First-principles data

Task: estimate the MS-PBEl result for CrFePt6 (P4/mmm).
Answer: magnetic moment per atom 0.93 μ_B/atom

Q: What does DFT-PBEsol give for CrMn2Al(110) (P4/mmm) (4.0 Å slab) (remark: doubtful)?
A: The magnetic moment per atom is 0.70 μ_B/atom.